Calculated properties

Compound; Space group; Theory; Remark; Hole effective mass m_h* harmonically averaged over directions [mₑ]
Cs3BiO4; Imm2, orthorhombic; mBJ; doubtful; 5.234